DFT results

[r²SCAN] hexagonal Ag3 Ba1 Ga2 [P6/mmm]: volume = 22.1 Å3/atom
[r²SCAN] rhombohedral Ce3 Li5 S8 [R3̄m]: E_form = -1.83 eV per atom
[r²SCAN shifted to the HSE06 gap] hexagonal C1 Na1 O5 Pu1 [P6₃/mmc]: zero-frequency electronic refractive index = 1.73, high-frequency dielectric constant ε∞ = 2.99, 589 nm refractive index = 1.75, birefringence in the long-wavelength limit = 0.198, birefringence at a wavelength of 589 nm = 0.206, νd = 63
[r²SCAN] triclinic Bi11 Co2 O20 [P1]: paramagnetic Curie temperature θp = -475 K